Computed values

Formula; Symmetry; Case; Method; Remark; Average carrier speed at the Fermi level [×10⁵ m/s]
Zn₅Ba; No. 63; r2SCAN structure, axes c < b < a; HSE; -; 6.66
HfAu; P4/nmm; r2SCAN structure; GGA-PBEsol; -; 5.61
Tl₂Pt; No. 140; r2SCAN structure; HSE; -; 9.76
iridium (Ir); -; r2SCAN structure; HSE; -; 10.3
Sn₃PdBa; No. 107; r2SCAN structure; GGA-PBEsol; -; 7.95
GaNi₂Mg₃; No. 227; r2SCAN structure; r²SCAN with spin–orbit coupling; -; 5.48
InRhY; No. 189; r2SCAN structure; HSE; -; 5.08
SnPt₂Y; No. 194; r2SCAN structure; r²SCAN with spin–orbit coupling; -; 6.30
LaRh3B2; P6/mmm; r2SCAN structure; GGA-PBEsol; -; 5.54
hexagonal rhodium monoboride; -; r2SCAN structure; LAK; -; 8.67
C14 Os₂Y; -; r2SCAN structure; HSE; -; 3.95
trinickel silicide (Ni₃Si); No. 221; r2SCAN structure; HSE; -; 2.34
Cu₂BaAs₂; No. 139; r2SCAN structure; r²SCAN; -; 5.72
NaCl-type lanthanum monosulfide; -; r2SCAN structure; LAK; without dispersion, so weakly bound layers or chains may lie too far apart; 8.00
1T-Nb₂CS₂; -; r2SCAN structure; r²SCAN; without dispersion, so weakly bound layers or chains may lie too far apart; 5.94
Cu₄RbSe₃; No. 123; r2SCAN structure; r²SCAN; -; 3.32